When gallium arsenide (GaAs) (F-43m, no. 216) (under uniaxial tension along [111], all other stress components relaxed) is calculated with r2SCAN meta-GGA, the transverse strain perpendicular to the loading direction and to [1-10] at 1% tensile strain is -0.2 %, the transverse strain perpendicular to the loading direction and to [1-10] at 2.5% tensile strain is -0.4 %, the transverse strain perpendicular to the loading direction and to [1-10] at 5% tensile strain is -0.7 %, the transverse strain perpendicular to the loading direction and to [1-10] at 7.5% tensile strain is -1.0 %, the transverse strain perpendicular to the loading direction and to [1-10] at 10% tensile strain is -1.2 % and the transverse strain perpendicular to the loading direction and to [1-10] at 12.5% tensile strain is -1.3 %.

When one carbon atom introduced into the amorphous WSi2 structure (in one cell, at the most stable site, with nearby atoms Si 1.87, Si 1.93, Si 1.98, Si 1.99, Si 1.99 Å away, without zero-point energy) is calculated with PBEsol on rescaled r2SCAN geometries (remark: not checked against measurements; a learned potential made the glass), the solution energy at the most stable site (per atom, from diamond) is 0.71 eV.